Calculated properties

orthorhombic CaZrO3 by r²SCAN → mean phonon frequency (Ca) 206 cm-1, mean phonon frequency (Zr) 228 cm-1, mean phonon frequency (O) 395 cm-1
Ca2Nb2O7 (P21), at 600 K by r²SCAN → frequency below which heat is carried (50%) 59 cm-1, frequency below which heat is carried (90%) 309 cm-1
O25 P1 Ta9 (I-4, no. 82) by r²SCAN (remark: without LO-TO splitting) → highest zone-center phonon 1094 cm-1
BaAl2Te2Se2 (Cccm) by r²SCAN+rVV10 and r²SCAN → mean longitudinal polar phonon 21 meV
La2 Se4 Sr1 (I-42d, no. 122) by r²SCAN and r²SCAN+rVV10 (remark: signs depend on the cell's orientation) → ions' part of the Pockels coefficient (r41) -0.50 pm/V, ions' part of the Pockels coefficient (r63) 0.08 pm/V
Cs1 Ge1 S3 Sc1 (P2_1/m, no. 11), 300 K by r²SCAN+rVV10 → median free path (heat carriers) 11 nm, median speed (heat carriers) 2.0 km/s, median lifetime (heat carriers) 7.2 ps
MgTe2O5 (Pbcn), holes by HSE06 + spin-orbit coupling → Seebeck coefficient at 300 K (doping 1e+18 per cm³) 457 μV/K, Seebeck coefficient at 300 K (doping 1e+19 per cm³) 262 μV/K, Seebeck coefficient at 300 K (doping 1e+20 per cm³) 98 μV/K, Seebeck coefficient at 300 K (doping 1e+21 per cm³) 23 μV/K
Ca6CoN5 (P63/mcm), at 300 K by r²SCAN → cubic forces at classical thermal displacements percent of harmonic 18, four phonon percent of heat carrying phonons scattering 9, tunnelling percent of conductivity 10
alpha-Na2S2 by r²SCAN → strongest infrared line 207 cm-1, strongest infrared line's intensity 266 km/mol, total infrared intensity 494 km/mol, highest polar longitudinal frequency 273 cm-1
tetragonal SiS2 (I-42d) by r²SCAN → highest polar longitudinal frequency 583 cm-1
ordoñezite (ZnSb2O6), 300 K by r²SCAN → lattice thermal conductivity within one 100 nm grain (a) 11 W/(m K), lattice thermal conductivity within one 100 nm grain (b) 11 W/(m K), lattice thermal conductivity within one 100 nm grain (c) 10 W/(m K)
ScAu3 (Pmmn) by r²SCAN → highest mode slope 3.5 cm-1/GPa, highest mode Gruneisen parameter 2.21, least Gruneisen parameter of modes from 50 cm-1 2.19, bulk modulus 133 GPa